DFT results

Formula, Symmetry, System, Theory, Result
tetragonal yttrium niobate, -, "(001) slab, film 10.9 angstroms in thickness", DFT-r2SCAN, surface energy per unit area 1.00 J/m^2
AuAl, I4/mcm, -, MVS, "near-Fermi-level density of states (DOS, window half-width ≈ 0.2 eV) 0.281 states/eV per atom"
orthorhombic Pd8In2Bi, "Cmmm, No. 65", "Zn-on-In substitution, 1/6 substitution", DFT-HSE06, "near-Fermi-level density of states (DOS, window half-width ≈ 0.4 eV) 0.258 states/eV per atom"
zinc metasilicate ilmenite, -, "Bi-on-Zn substitution, 1/8 substitution", PET-MAD-S 1.6 (machine-learned potential), ΔE_sub 3.59 eV